Task: estimate the r2SCAN result for MnCuSb2 [P-3m1].
Answer: volume 20.2 Å³ per atom

Task: estimate the r2SCAN result for Ba2Tb2Cu2Ti2O11 [P4/mmm].
Answer: net moment without 4f moments 0.00 μB per formula unit

Q: What does r2SCAN give for CaLaNi4 [F-43m]?
A: The elastic constant (C11) is 140 GPa, the elastic constant (C12) is 86.4 GPa and the elastic constant (C44) is 42.1 GPa.

Task: estimate the r2SCAN result for Ca8MgRh2 [C2/m].
Answer: states at the Fermi level 0.65 per eV per atom

Q: What does r2SCAN give for Dy2Se3 [Pnma]?
A: The electron density of states mass is 0.43 m_e, the effective density of conduction states at 300 K is 7e+18 per cm³, the distance to the next conduction band is 0.79 eV, the hole mass is 0.64 m_e, the hole density of states mass is 0.72 m_e and the effective density of valence states at 300 K is 1.5e+19 per cm³.

Task: estimate the HSE06 result for KLiMnI4 [I-4].
Answer: calculated band gap 4.04 eV

Task: estimate the r2SCAN+rVV10 result for Au2In2Se3S [C2].
Answer: bulk modulus 31 GPa

Q: What does r2SCAN give for RbK3Cd2H8 [P-3m1]?
A: The volume is 20.9 Å³ per atom.